ordered SnS₀.₂Te₀.₈ (space group R-3m, no. 166) | SevenNet-0 (machine-learned potential) | atomic volume 31.2 Å³ per atom
ordered Hg₀.₂₅Cd₀.₇₅S₀.₈₇₅Se₀.₁₂₅ (space group P3m1, no. 156), +1% biaxial strain in the (11-20) plane | HSE | atomic volume 26.3 Å³ per atom